Computed values

compound & space group & system & functional & remark & result \\
\hline
IrGe4 (iridium germanide) & P3_121 & +2% [11-20] uniaxial strain & HSE06 & - & calculated VBM–CBM gap 0.00 eV \\
Cs2LiCrBr6 (cesium lithium chromium bromide) & P-3m1 & parallel spins & GGA-PBEsol & - & magnetic moment 0.30 μB per atom \\
Hf-Ti-Ni compound HfTiNi & Pnma & - & LDA & - & average volume per atom 15.5 Å^3/atom \\
TiMnCo6 & P4/mmm & +1.5% biaxial strain in the (001) plane & GGA-PBEsol & doubtful & magnetic moment 0.28 μB per atom \\